With r²SCAN+rVV10//rev-vdW-DF2, we obtain for solid Ni(C8H16N3S2)2 (C8H16N3S2 has SMILES CCN(CC)C([S-])=NC(=S)N(C)C) (molecular crystal, space group P21/c, 2 formula units per primitive cell) (remark: the same calculation in rev-vdW-DF2 missed its lab check on differences between like compounds) a static sublimation energy (no vibrations) of 231.0 kJ/mol and a sublimation enthalpy at 298 K (estimated as the static energy minus 2RT) of 226.0 kJ/mol.
Calculations on solid Sn(C17H31N2)Cl (C17H31N2 has SMILES CCCCC(=NC1CCCCC1)[N-]C1CCCCC1) (molecular crystal, space group Cmc21, 2 formula units per primitive cell) with r²SCAN+rVV10//rev-vdW-DF2 (remark: the same calculation in rev-vdW-DF2 missed its lab check on differences between like compounds) yield a static sublimation energy (no vibrations) of 145.1 kJ/mol and a sublimation enthalpy at 298 K (estimated as the static energy minus 2RT) of 140.1 kJ/mol.
With rev-vdW-DF2, we obtain for solid Ru(C9H15O2)3 (C9H15O2 has SMILES CCCCC(C(C)=O)=C(C)[O-]) (molecular crystal, space group P-1, 2 formula units per primitive cell, hypothetical packing copied from the Co analogue) (remark: this method missed its lab check on differences between like compounds; this functional's sublimation energies depend on the pseudopotentials) a static sublimation energy (no vibrations) of 204.9 kJ/mol, a sublimation enthalpy at 298 K (estimated as the static energy minus 2RT) of 199.9 kJ/mol, an energy to separate the crystal into unrelaxed molecules of 224.3 kJ/mol and an energy change of a free molecule on relaxing from its shape in the crystal of -19.5 kJ/mol.
With r²SCAN+rVV10//rev-vdW-DF2, we obtain for the reaction 2 ZrF4(s) = Zr2F8(g) (framework structure, space group P42/m, 8 formula units per primitive cell) (remark: the same calculation in rev-vdW-DF2 missed its lab check on differences between like compounds) a static sublimation energy (no vibrations) of 416.5 kJ/mol and a sublimation enthalpy at 298 K of 412.4 kJ/mol.
With PBE0-D4//rev-vdW-DF2, we obtain for solid Zr(C6H10NO2)2(OtBu)2 (C6H10NO2 has SMILES CC([O-])=CC(=O)N(C)C) (molecular crystal, space group C2/c, 2 formula units per primitive cell, hypothetical packing copied from the Ti analogue) (remark: the same calculation in rev-vdW-DF2 missed its lab check on differences between like compounds) a static sublimation energy (no vibrations) of 135.7 kJ/mol, a sublimation enthalpy at 298 K of 130.5 kJ/mol and a D4 dispersion part of the static sublimation energy of 142.7 kJ/mol.
Calculations on solid Al(C9H18NO)(C7H13N)H2 (C9H18NO has SMILES CC1(C)CCCC(C)(C)N1[O-], C7H13N has SMILES C1CN2CCC1CC2) (molecular crystal, space group P21/m, 2 formula units per primitive cell) with rev-vdW-DF2 (remark: this method missed its lab check on differences between like compounds; this functional's sublimation energies depend on the pseudopotentials) yield a static sublimation energy (no vibrations) of 133.4 kJ/mol, a sublimation enthalpy at 298 K (estimated as the static energy minus 2RT) of 128.5 kJ/mol, an energy to separate the crystal into unrelaxed molecules of 137.2 kJ/mol and an energy change of a free molecule on relaxing from its shape in the crystal of -3.8 kJ/mol.
With PBE0-D4//rev-vdW-DF2, we obtain for the sublimation Zr2(dmap)2(OiPr)6(s) → Zr2(dmap)2(OiPr)6(g) (molecular crystal, space group P-1, 2 formula units per primitive cell, an ordered model of a disordered crystal) (remark: the same calculation in rev-vdW-DF2 missed its lab check on differences between like compounds) a static sublimation energy (no vibrations) of 129.2 kJ/mol, a sublimation enthalpy at 298 K (estimated as the static energy minus 2RT) of 124.3 kJ/mol and a D4 dispersion part of the static sublimation energy of 159.2 kJ/mol.
Calculations on the sublimation 1/2 In2(C6H12NO)2(Me)4(s) → InC8H18NO(g) (C6H12NO has SMILES CC([O-])=NC(C)(C)C) (molecular crystal, space group P-1, hypothetical packing copied from the Al analogue) with rev-vdW-DF2 (remark: this method missed its lab check on differences between like compounds; this functional's sublimation energies depend on the pseudopotentials) yield a static sublimation energy (no vibrations) of 101.4 kJ/mol and a sublimation enthalpy at 298 K of 95.7 kJ/mol.
With PBE0-D4//rev-vdW-DF2, we obtain for solid In(iPr-guan)3 (molecular crystal, space group P-1, 2 formula units per primitive cell) (remark: the same calculation in rev-vdW-DF2 missed its lab check on differences between like compounds) a static sublimation energy (no vibrations) of 120.0 kJ/mol, a sublimation enthalpy at 298 K of 116.4 kJ/mol and a D4 dispersion part of the static sublimation energy of 153.0 kJ/mol.
Calculations on the sublimation Al2(C4H11N2)2(Me)4(s) → Al2(C4H11N2)2(Me)4(g) (C4H11N2 has SMILES CC(C)(C)N[NH-]) (molecular crystal, space group Pca21, 4 formula units per primitive cell, hypothetical packing copied from the Ga analogue, an ordered model of a disordered crystal) with rev-vdW-DF2 (remark: this method missed its lab check on differences between like compounds; this functional's sublimation energies depend on the pseudopotentials) yield a static sublimation energy (no vibrations) of 122.1 kJ/mol, a sublimation enthalpy at 298 K (estimated as the static energy minus 2RT) of 117.2 kJ/mol, an energy to separate the crystal into unrelaxed molecules of 126.0 kJ/mol and an energy change of a free molecule on relaxing from its shape in the crystal of -3.9 kJ/mol.
Calculations on solid Sn(C7H11N2)2 (C7H11N2 has SMILES CN(C)Cc1ccc[n-]1) (molecular crystal, space group P21/c, 4 formula units per primitive cell) with PBE0-D4//rev-vdW-DF2 (remark: the same calculation in rev-vdW-DF2 missed its lab check on differences between like compounds) yield a static sublimation energy (no vibrations) of 121.3 kJ/mol, a sublimation enthalpy at 298 K (estimated as the static energy minus 2RT) of 116.4 kJ/mol and a D4 dispersion part of the static sublimation energy of 115.8 kJ/mol.
With r²SCAN+rVV10//rev-vdW-DF2, we obtain for solid Tl(Me)3 (molecular crystal, space group P-1) (remark: the same calculation in rev-vdW-DF2 missed its lab check on differences between like compounds) a static sublimation energy (no vibrations) of 75.1 kJ/mol and a sublimation enthalpy at 298 K of 67.8 kJ/mol.
With rev-vdW-DF2, we obtain for solid Ni(C6H14NO)2 (C6H14NO has SMILES CN(C)C(C)(C)C[O-]) (molecular crystal, space group Pbca, 4 formula units per primitive cell) (remark: this method missed its lab check on differences between like compounds; this functional's sublimation energies depend on the pseudopotentials) a static sublimation energy (no vibrations) of 128.2 kJ/mol, a sublimation enthalpy at 298 K of 123.4 kJ/mol, an energy to separate the crystal into unrelaxed molecules of 133.7 kJ/mol and an energy change of a free molecule on relaxing from its shape in the crystal of -5.5 kJ/mol.
Calculations on solid Y(C5HMe4)3 (C5HMe4 has SMILES Cc1c(C)c(C)[cH-]c1C) (molecular crystal, space group R-3, 2 formula units per primitive cell) with rev-vdW-DF2 (remark: this method missed its lab check on differences between like compounds; this functional's sublimation energies depend on the pseudopotentials) yield a static sublimation energy (no vibrations) of 153.0 kJ/mol, a sublimation enthalpy at 298 K of 148.7 kJ/mol, an energy to separate the crystal into unrelaxed molecules of 157.3 kJ/mol and an energy change of a free molecule on relaxing from its shape in the crystal of -4.2 kJ/mol.
Calculations on solid Ga(C3H9As)I3 (C3H9As has SMILES C[As](C)C) (molecular crystal, space group P-1) with r²SCAN-D4//rev-vdW-DF2 (remark: the same calculation in rev-vdW-DF2 missed its lab check on differences between like compounds) yield a static sublimation energy (no vibrations) of 99.8 kJ/mol, a sublimation enthalpy at 298 K of 95.4 kJ/mol and a D4 dispersion part of the static sublimation energy of 54.4 kJ/mol.
With PBE0-D4//rev-vdW-DF2, we obtain for solid Rh(C8H12)(C9H7) (C8H12 has SMILES CC1=C(C)C(C)=C1C, C9H7 has SMILES c1cc[c-]2cccc2c1) (molecular crystal, space group P21, 2 formula units per primitive cell, hypothetical packing copied from the Co analogue) (remark: the same calculation in rev-vdW-DF2 missed its lab check on differences between like compounds) a static sublimation energy (no vibrations) of 95.0 kJ/mol, a sublimation enthalpy at 298 K of 89.6 kJ/mol and a D4 dispersion part of the static sublimation energy of 108.8 kJ/mol.